Calculated properties

Within PBE+D3(BJ), SiSeS in Ima2 is found to have a mean nearest-neighbour (NN) distance of sulfur for a coordination number of 2 of 2.153 Å.
Ga2Se2S in P1 was studied in DFT (PBE), where its mean nearest-neighbour (NN) distance of sulfur for a coordination number of 2 equals 2.377 Å.
SeS2 in C2 was studied in PBE+D3(BJ), where its mean nearest-neighbour (NN) distance of sulfur for a coordination number of 2 equals 2.173 Å and its mean nearest-neighbour (NN) distance of selenium for a coordination number of 2 equals 2.273 Å.
Within DFT (PBEsol), Tl2Ga2Se2TeS in Fmm2 (remark: doubtful) is found to have a mean nearest-neighbour (NN) distance of sulfur for a coordination number of 2 of 2.309 Å.